Computed values

According to r2SCAN+U, tetragonal CaTbMo2O8 in No. 82 has a conduction-band effective mass of 5.50 mₑ.

According to DFT-r2SCAN, Y2ScSnC in P4/mmm has a free-carrier plasma frequency of 3.00 eV, an rms band velocity at the Fermi level of 4.01 ×10⁵ m/s, a ρλ of 22.2 ×10⁻¹⁶ Ω m², a smallest intraband plasma frequency of 2.97 eV, a ħω_p (max) of 3.08 eV and a ρλ product along the best axis of 21.1 ×10⁻¹⁶ Ω m².

At the DFT-r2SCAN level, tetragonal CaAu4Al4 in No. 137 shows a reflectivity at 450 nm of 59 %, a reflectivity at 550 nm of 65 %, a reflectivity at 633 nm of 66 % and a reflectivity at 650 nm of 66 %.

At the DFT-r2SCAN level, VCo8 in I4/mmm shows a d(log moment)/d(log volume) of 0.70 and a bulk modulus of 196 GPa.

At the DFT-r2SCAN level, Sn-119 Mossbauer data on triclinic SrZnSn(PO4)2 in No. 2 shows a Sn isomer shift relative to CaSnO3 or SnO2 of 3.08 mm/s, an electric quadrupole splitting at the tin nucleus of 2.07 mm/s, a principal component of the electric field gradient at the tin site of -24.9 ×10²¹ V/m² and a η_Q(Sn) of 0.15.

According to DFT-r2SCAN, monoclinic CoSbP in No. 14 has an energy separation ΔE to the next valence band of 0.56 eV.

At the r2SCAN+rVV10 shifted to the HSE06 gap level, orthorhombic MgHgSe2 in No. 31 shows a refractive index n_a at 589 nm of 2.73, an index of refraction along b at a wavelength of 589 nm of 2.77 and a n_c(589 nm) of 2.80.

At the DFT-r2SCAN level, cubic Ta3NiAl2N in No. 227 shows a calculated band gap with SOC of 0.00 eV.

At the r2SCAN+rVV10 level, monoclinic Rb3Y2SbTe6 in No. 12 shows a shortest Sb–Te bond length of 3.09 angstrom, a shortest Y–Te bond length of 3.10 angstrom and a shortest Rb–Te bond length of 3.62 angstrom.

According to DFT-r2SCAN, hexagonal Zr2Fe3Cu in No. 194 has a heat of formation of -0.13 eV per atom.

According to DFT-r2SCAN, trigonal Hf2Ni3CuIn2 in No. 156 has an average volume per atom of 15.8 A^3/atom.

According to DFT-r2SCAN, VCoPdPt in I-4m2 has an elastic shear modulus of 96.8 GPa, a Young's modulus E of 249 GPa, a negative ratio of transverse to axial strain of 0.29, a crystal density of 12.4 g/cm^3, a bulk modulus of 193 GPa and an A^U of 0.84.